Simulation summary

r²SCAN+rVV10 predicts that AgIn3P2Se2 [P-4m2] has a net magnetization of 0.00 μB per atom.